Computed values

| compound | symmetry | method | remark | result |
|---|---|---|---|---|
| In7IrAs8S32 | I-4 | r²SCAN+rVV10 | the magnetic order is undecided | largest atom-resolved magnetic moment 0.73 Bohr magnetons; saturation magnetization 0.02 T; lowest energy among non-FM spin configurations, referenced to FM 0.0 meV per magnetic atom |
| β-GeS$_{2}$ | - | r²SCAN+rVV10 | - | self-trapped hole (STH) level above E$_{v}$ 0.39 eV; self-trapped hole (STH) binding energy 0.053 eV |
| monoclinic Sc$_{3}$Te$_{2}$Se$_{2}$(001) surface | C2/m, #12 | r2SCAN | - | surface energy per unit area 0.34 J/m² |
| rhombohedral Zn$_{15}$Cd$_{2}$La$_{2}$ | R$\bar{3}$m, #166 | r2SCAN | - | formation energy per atom -0.28 eV atom⁻¹ |